Calculated properties

Formula  System  Functional  Remark  200 °C forward rate constant, log10(k/s⁻¹)  300 °C forward rate constant, log10(k/s⁻¹)  400 °C forward rate constant, log10(k/s⁻¹)
reaction Rh(C2H4)2(acac)* → Rh(CH3C(O)CHC(CH2)O)(C2H4)2* + H* on Rh(111) precovered with 6.4 CH3 per nm²  1.57 nm² cell, acac: acetylacetonate  harmonic transition-state theory on optB88-vdW//rev-vdW-DF2  the same calculation in rev-vdW-DF2 missed its lab check on clean surfaces' barriers; the barrier may be too high, as the path starts above the reactants' lowest state; may be too fast, as any rise to the separated fragments isn't counted  0.1  1.9  3.2
reaction IrO(EtCp)* → IrO* + (EtCp)* on Ir(111)  -  harmonic transition-state theory on optB88-vdW//rev-vdW-DF2  the same calculation in rev-vdW-DF2 missed its lab check on barriers; an adsorbate's ring lies on the surface, and has nearly left its metal; a much lower path may exist; DFT didn't follow the whole path  1.3  3.3  4.7